compound, space group, system, theory, remark, result
Os1 P1 Ti1, P-62m, "-3% (10-10) biaxial strain, out-of-plane dimension fixed", vdW-DF2, "doubtful: the average over energy may be far from the value at the Fermi level itself, and can even change the other way", density of states within about 0.2 eV of the Fermi level 0.747 states/eV per atom
Hf1 O6 Pb1 Sn1 Sr1, Pmmm, 12 GPa, HSE06@PBE, -, theoretical band gap 4.67 eV
Cr2O3, R-3c, -1% biaxial strain in the (10-10) plane, MACE-MPA-0 (machine-learned potential), -, "energy relative to the unstrained cell 2.162 meV/atom; mean in-plane stress, positive in tension -3.426 GPa"
SrYbMg4Sb4, P2/m, -, PET-OMat-S (machine-learned potential), -, shear modulus (Hill average) 19.94 GPa; Young's modulus (Hill average) 51.65 GPa; Poisson's ratio (Hill average) 0.295; longitudinal speed of sound in a polycrystal 3.750 km/s; transverse speed of sound in a polycrystal 2.021 km/s; elastic Debye temperature 219.3 K